DFT results

Co adatom on porous free-standing graphene lacking one six-atom ring, with 6 in-plane O atoms taking the place of the rim atoms by HSE06+rVV10 on r2SCAN+rVV10 geometries (remark: not checked against measurements; assumes that the spin changes freely) => barrier to pass through the sheet from where it lands 1.41 eV
Y adatom on a free-standing 1T-PtS₂ monolayer containing a single top-layer S vacancy by r2SCAN+rVV10 (remark: not checked against measurements; a trap on the path costs more to leave; from below, a trap on the path costs more to leave) => barrier to pass through the sheet from where it lands (from above) 1.70 eV, barrier to pass through the sheet from where it lands (from below) 1.14 eV
one gallium atom on an unsupported GaSe monolayer with one selenium vacancy on the upper side by r2SCAN+rVV10 (remark: not checked against measurements; may not be converged; a trap on the path costs more to leave) => barrier to pass through the sheet from where it lands (from above) 2.40 eV, barrier to pass through the sheet from where it lands (from below) 2.05 eV
one Cu atom on free-standing graphene with a single C vacancy, at 4% biaxial tension by RPBE on r2SCAN+rVV10 geometries (remark: not checked against measurements; leaving the opening costs more) => barrier to pass through the sheet from where it lands 0.70 eV